DFT results

Measurements on O5 Ta2 (phase not stated) find an electron affinity of 3.2 eV. With DFT-r2SCAN, we obtain for O5 Ta2 (110) (space group No. 59) (terminated by O over TaO, from the bulk band edges) an electron affinity of 4.06 eV.

With r2SCAN with HSE06 band edges, we obtain for a sulfur atom occupying a fluorine lattice site (SF) in scheelite-type SrZnF4 (remark: further charges may be stable) an emission width at 300 K (electron capture at charge 0) of 0.74 eV.

Calculations on the magnesium-silicon pair (MgAl–SiAl) in theta-Al2O3 with DFT-HSE06 yield a binding energy (positive if they attract) (Mg_Al(0) + Si_Al(+1) → Mg_Al–Si_Al(+1)) of 0.22 eV, a binding energy (positive if they attract) (Mg_Al(-1) + Si_Al(+1) → Mg_Al–Si_Al(0)) of 0.63 eV and a binding energy (positive if they attract) (Mg_Al(-1) + Si_Al(-1) → Mg_Al–Si_Al(-2)) of -0.03 eV.

With r2SCAN+rVV10, we obtain for a randomly mixed alloy of CdSn0.75Si0.25As2 (space group No. 122) a mean nearest neighbour distances (Sn–As) of 2.61 Å and a mean nearest neighbour distances (Si–As) of 2.38 Å.